Calculated properties

DFT-PBEsol run on In₂PdLu₆ [P6̄2m] finished: heat of formation = -0.4 eV atom⁻¹
EAM (force field) run on AgCo₆ [C2/m] finished: bulk modulus K = 161 GPa
DFT (LDA) run on Zn₅Cu₄Mn [P4/mmm] finished: net spin moment = 0.2 μB per atom
rVV10 run on Mn2CoS2O4 [Cm] finished: net spin moment = 0.6 μB per atom
SevenNet-0 (machine-learned potential) run on Sc3Ga [I4/mmm] (remark: doubtful: it relaxed to a cell whose proportions differ from the given one's by over 8%; without LO-TO splitting) finished: highest phonon wavenumber at q = 0 (without LO–TO splitting) = 179 cm^-1
SCAN run on LiTaO2 [P3m1], P3m1 order with 38% unlike pairs (remark: doubtful: it includes the strain energy of another functional's geometry) finished: heat of formation = -2.3 eV atom⁻¹
DFT (r2SCAN) run on Ni₅Co₆Ir [Cmmm], uniaxial strain ∥ [001]: +4.5% finished: net spin moment = 1.3 μB per atom
PET-MAD-S 1.6 (machine-learned potential) run on Co₄AsP₃S₄ [Cm] finished: cell volume per atom = 14 Å^3/atom
vdW-DF2 run on AgPdHf [I4mm], uniaxial strain ∥ [110]: +1% finished: average DOS within approximately ±0.2 eV of the Fermi level = 0.461 states/eV per atom, Fermi velocity averaged over the Fermi surface = 4.777 10⁵ m/s, strain energy = 1.079 meV atom⁻¹, longitudinal stress in uniaxial tension (+) or compression (−) = 1.735 GPa
DFT (r2SCAN) run on HgRbCO₃F [P6̄m2] finished: density = 5.629 g/cm³, average nearest-neighbor distance ⟨dNN⟩ = 1.818 Å, lattice parameter along the a axis = 5.155 Å, unit-cell edge length c = 4.679 Å, average nearest-neighbor distance at the 8-coordinate Hg site = 2.524 Å
hybrid DFT (HSE06) run on HgCu₂SiSeTe₃ [Cm] finished: calculated minimum direct energy gap = 0.788 eV
DFT-PBEsol run on BaSrScBiO6 [R3] finished: heat of formation = -2.5 eV atom⁻¹
DD-RSH-CAM run on Al₃InP₂As₂ [Cmm2], using the GaAl₃P₂As₂ cell parameters finished: calculated E_gap = 1.9 eV
DFT-PBEsol run on Ti2Co3Al [Cmmm] finished: cell volume per atom = 12 Å^3/atom
HISS+SOC run on NiZrSi [P6̄2m], using the ZrRuSi cell parameters finished: average DOS within approximately ±0.2 eV of the Fermi level = 0.185 states/eV per atom
SevenNet-l3i5+D3(BJ) (machine-learned potential) run on SnLaO₂Br [I4mm] finished: heat of formation = -2.4 eV atom⁻¹
TM run on LaTaSbO6 [P312] finished: calculated E_gap = 0.0 eV
HSE06+D3 run on HfZrPdS6 [P1], +1% biaxial strain in the (010) plane finished: lattice parameter along the a axis = 3.460 Å, unit-cell parameter b = 5.938 Å, unit-cell edge length c = 9.986 Å, density = 4.968 g/cm³, average nearest-neighbor distance ⟨dNN⟩ = 2.320 Å, distance from palladium to the closest atom in its first coordination shell = 2.324 Å
DFT-PBEsol run on BeMg3S2Se2 [R3m] finished: density = 2.870 g/cm³, average nearest-neighbor distance ⟨dNN⟩ = 2.355 Å, lattice parameter along the a axis = 3.942 Å, unit-cell edge length c = 39.20 Å, average nearest-neighbor distance at the 4-coordinate Mg site = 2.472 Å
HSEsol+SOC run on ZrGaAl2 [P4/mmm] finished: elastic constant C13 = 67.30 GPa, elastic constant C33 = 184.3 GPa, elastic constant C44 = 66.91 GPa, Poisson's ratio (Hill) = 0.261, longitudinal wave velocity of the polycrystalline aggregate = 6.052 km/s, vt (polycrystal) = 3.444 km/s
DFT-PBEsol run on MgLi₃Ir₈Ge₄ [I4/mmm] finished: cell volume per atom = 13 Å^3/atom
DFT (r2SCAN) run on BiNb₂S₆ [C2/m], -1.5% equibiaxial strain in (001) finished: cell volume per atom = 23 Å^3/atom
DFT (r2SCAN) run on Pt₃Nb₂ [P3m1], pressure: 12 GPa finished: lattice parameter along the a axis = 2.799 Å, unit-cell edge length c = 22.93 Å, density = 16.47 g/cm³, average nearest-neighbor distance ⟨dNN⟩ = 2.734 Å, average nearest-neighbor distance at the 12-coordinate Nb site = 2.809 Å
HSE06+D3(BJ) run on C₂₈H₁₆N₂ [C2/c], pressure: 3 GPa finished: calculated minimum direct energy gap = 2.110 eV
DFT (LDA) run on Mn₈ReW₃ [P3m1] finished: average DOS within approximately ±0.4 eV of the Fermi level = 1.152 states/eV per atom
DFT (r2SCAN) run on AgCNS [C2/c] finished: directional harmonic mean hole mass ⟨1/mh*⟩⁻¹ = 1.358 mₑ
hybrid DFT (HSE06) run on Al4Te3Se3 [Cm], on the lattice of Al4Te3S3 finished: average nearest-neighbor distance ⟨dNN⟩ = 2.445 Å, average nearest-neighbor distance at the 3-coordinate Se site = 2.410 Å
DFT-PBEsol run on NiPd₄ [I4/mmm] finished: net spin moment = 0.4 μB per atom
PET-OMat-S (machine-learned potential) run on Pt₂MnZr [Pmmm], +1% equibiaxial strain in (001) (remark: not the ground state) finished: cell volume per atom = 16 Å^3/atom
DD-r2SCANH run on SnAlO₃ [P3̄1m] finished: calculated E_gap = 4.5 eV
DFT (r2SCAN) run on GaAlTe₂ [P4/nmm], -0.5% equibiaxial strain in (001) (remark: doubtful: the k-mesh, or the interpolation on it, may be too coarse) finished: average DOS within approximately ±0.2 eV of the Fermi level = 0.410 states/eV per atom
LAK run on TlNa₂AsO₄ [I4̄2m], using the Na₂TlPO₄ cell parameters finished: electron effective mass m* = 0.71 mₑ